Crystal; Space group; Case; Method; Remark; Result
wurtzite AlN; P6_3mc; P_{Al} center, charge -1, spin 1/2, about Cs symmetry, nucleus: N with 1 P at 1.77 Å and 3 Al at 1.88 to 1.95 Å, 1.77 Å from the atom with the most spin, mean of 2 alike; DD-PBE0 on HSE06 geometries; this charge is never the stable one; "isotropic ¹⁴N hfcc 1.63 MHz; ¹⁴N anisotropic hyperfine constant b (A∥ = a + 2b) 2.49 MHz; quadrupolar coupling constant CQ for nitrogen-14 1.90 MHz; net unpaired spin inside the atomic Voronoi polyhedron 0.052 electrons"
sinoite (Si2N2O); -; V_{N}–C_{N} pair, charge -1, spin 1/2, about C1 symmetry, nucleus: N with 3 Si at 1.69 to 1.74 Å, 1.72 Å from the atom with the most spin; r2SCAN on HSE06 geometries; in a test radical the isotropic part was over 25% off the all-electron value; "isotropic ¹⁴N hfcc 17.1 MHz; ¹⁴N anisotropic hyperfine constant b (A∥ = a + 2b) 1.68 MHz"
alpha-GaN; -; N_{i}–Al_{Ga} pair, charge +2, spin 1/2, about C1 symmetry, nucleus: N with 4 Ga at 1.88 to 1.95 Å, 3.84 Å from the atom with the most spin; PBEsol on HSE06 geometries; -; "isotropic ¹⁴N hfcc 6.25 MHz; ¹⁴N anisotropic hyperfine constant b (A∥ = a + 2b) 1.87 MHz; quadrupolar coupling constant CQ for nitrogen-14 0.61 MHz; net unpaired spin inside the atomic Voronoi polyhedron 0.035 electrons"
beta-Si3N4; -; O_{i}–O_{i} pair, charge -1, spin 1/2, about C1 symmetry, nucleus: N with 1 N at 1.36 Å and 2 Si at 1.73 to 1.75 Å, 1.36 Å from the atom with the most spin; DD-PBE0 on HSE06 geometries; -; "isotropic ¹⁴N hfcc -3.17 MHz; ¹⁴N anisotropic hyperfine constant b (A∥ = a + 2b) 4.85 MHz; net unpaired spin inside the atomic Voronoi polyhedron 0.084 electrons"
BN; F-43m; vacancy of N, charge 0, spin 1/2, about D2d symmetry, nucleus: N with 4 B at 1.53 to 1.56 Å, 1.53 Å from the atom with the most spin, mean of 8 alike; r2SCAN on HSE06 geometries; in a test radical the isotropic part was over 25% off the all-electron value; "isotropic ¹⁴N hfcc 7.15 MHz; ¹⁴N anisotropic hyperfine constant b (A∥ = a + 2b) 0.93 MHz"
baddeleyite-type HfO2; -; N_{O}–Al_{Hf} pair, charge +1, spin 1/2, on the O site with 3 Hf at a mean 2.08 Å, about C1 symmetry, nucleus: N with 1 O at 1.37 Å, 1 Al at 1.88 Å and 1 Hf at 2.14 Å, part of the defect and with the most spin; PBEsol on HSE06 geometries; this charge is never the stable one; "isotropic ¹⁴N hfcc 21.6 MHz; ¹⁴N anisotropic hyperfine constant b (A∥ = a + 2b) 36.7 MHz; quadrupolar coupling constant CQ for nitrogen-14 -5.58 MHz; net unpaired spin inside the atomic Voronoi polyhedron 0.683 electrons"
4H-SiC; P63mc; N on C's site next to interstitial O, 4H polytype, charge 0, spin 1/2, on the quasi-cubic site of C, about Cs symmetry, nucleus: N with 4 Si at 1.81 to 1.95 Å, part of the defect, 1.95 Å from the atom with the most spin; DD-PBE0 on HSE06 geometries; this charge is never the stable one; "isotropic ¹⁴N hfcc 52.4 MHz; ¹⁴N anisotropic hyperfine constant b (A∥ = a + 2b) 1.53 MHz; quadrupolar coupling constant CQ for nitrogen-14 -1.58 MHz; net unpaired spin inside the atomic Voronoi polyhedron 0.058 electrons"